Simulation summary

* Ca3PdCu intermetallic (P2_1/m): PBEsol density of states N(E) averaged over approximately E_F ± 0.2 eV 0.465 states/eV per atom
* FeTi2Si2 (iron titanium silicide) (Immm): PBEsol density of states N(E) averaged over approximately E_F ± 0.2 eV 0.720 states/eV per atom
* B2NP (Pmma): rev-vdW-DF2 B_0 94 GPa
* ScWN3 (scandium tungsten nitride) (C2/m), in the YWN3 lattice: PBEsol electron band mass 0.41 mₑ
* MoNbHf4Se6Te6 (P1): HSE06 calculated energy gap 0.00 eV
* Y3Sc3Al2N8 (yttrium scandium aluminum nitride) (R3m): BEEF-vdW enthalpy of formation -1.51 eV atom⁻¹
* C10H14O4Pt (P-1): r²SCAN+D3(BJ) (remark: doubtful) directional harmonic mean hole mass ⟨1/m_h*⟩⁻¹ 2.426 mₑ
* In4GaN5 (R-3m): MACE-MPA-0 (machine-learned potential) polycrystalline shear modulus in the Voigt-Reuss-Hill approximation 87.66 GPa, aggregate Young's modulus Y (VRH) 225.7 GPa, second-order elastic constant C11 299.5 GPa, second-order elastic constant C12 133.0 GPa, second-order elastic constant C13 99.55 GPa, second-order elastic constant C33 330.7 GPa